Calculated properties

Task: estimate the DFT-PBEsol result for HgZn3Te4 (P3m1).
Answer: hole effective mass (harmonic mean over directions) 0.133 m_0

Task: estimate the r²SCAN+D3(BJ) result for ordered Ga$_{0.75}$Al$_{0.25}$P$_{0.5}$Sb$_{0.5}$ (Pmm2).
Answer: hole effective mass (harmonic mean over directions) 0.164 m_0